Calculated properties

1. Nb3W3PtAl (R3, no. 146): PET-OMat-S (machine-learned potential) bulk modulus B0 211 GPa
2. TbOCl (P4/nmm): HSE06 largest on-site spin moment 5.887 Bohr magnetons
3. CaZr5N6(010) surface (C2/m, no. 12), 14.6 Å slab: r²SCAN density of electronic states g(E) within roughly 0.2 eV on either side of the Fermi level 0.314 states/eV per atom
4. Pd2S3 (Pmmn, no. 59), free-standing 2D crystal, 1L: HISS theoretical minimum vertical band gap 1.955 eV
5. In8P5Sb3 (P1, no. 1), As substitutional on Sb (site 1 of 3), 1 out of 6: r²SCAN energy of substitution -0.44 eV
6. SbAt3 (R-3), sheet, 2 layers: rVV10 conduction band minimum below the vacuum level 4.33 eV
7. KAgCO3 (Ibca): HSE06 E_f -1.35 eV atom⁻¹
8. Nb6WRh (I4/mmm, no. 139), neutral missing W atom, 32-atom supercell, referenced to the pure elements: r2SCAN+SOC (remark: doubtful: it includes the strain energy of another functional's geometry) ΔEf 2.19 eV
9. CsLiTeCl6(11-20) surface (P312, no. 149), 6.6 Å slab: PBEsol conduction band minimum below the vacuum level 4.98 eV
10. Y3Sb2S (P-3m1, no. 164): PET-OMat-S (machine-learned potential) E_f -1.41 eV atom⁻¹
11. hcp Co (P63/mmc), Be substituting for Co, 1 in 36: PBEsol density of electronic states g(E) within roughly 0.4 eV on either side of the Fermi level 1.009 states/eV per atom, spin polarization near the Fermi level -42.95 %, largest on-site spin moment 1.641 Bohr magnetons
12. Ge2AlTaO6, Cu substitutional on Ge in a sheet, 1 out of 6: PBEsol theoretical largest eigenvalue gap in the neighborhood of the Fermi level 2.761 eV, theoretical E_LUMO − E_HOMO 0.000 eV
13. Cu2SnBi(10-10) surface (P-3m1, no. 164), 3.7 Å slab: r²SCAN density of electronic states g(E) within roughly 0.2 eV on either side of the Fermi level 0.475 states/eV per atom
14. MgHf2Ni2(100) surface (P4/mbm, no. 127), 7.2 Å slab: HSE06 (remark: doubtful: it includes the strain energy of another functional's geometry) surface energy per unit area 1.99 J/m2
15. Ta5B2P (Fmmm, no. 69), Co substitutional on Ta (4-fold site), 1 out of 20: LDA density of electronic states g(E) within roughly 0.4 eV on either side of the Fermi level 0.319 states/eV per atom, spin polarization near the Fermi level -3.50 %, net spin magnetic moment per cell 0.369 Bohr magnetons, largest on-site spin moment 0.308 Bohr magnetons
16. CeCoGe3(100) surface (I4mm, no. 107), 6.4 Å slab: optPBE-vdW net spin moment 0.11 μB per atom